Computed values

Calculations on InAl4P4Sb in R3m, No. 160 (under uniaxial strain of +3% in the [11-20] direction) with DFT-LDA yield a volume of 22.8 Å³ per atom.

Calculations on Sc3Ir2Ni in Cmmm, No. 65 with DFT (PBEsol) yield a volume of 16.0 Å³ per atom.

With PET-OMat-S+D3(BJ) (machine-learned potential), we obtain for Cu2TeI2Br4 in P-1 a volume of 29.7 Å³ per atom.

Calculations on In2BSb3 in P3m1, No. 156 with PET-MAD-S 1.6+D3(BJ) (machine-learned potential) yield a volume of 28.5 Å³ per atom.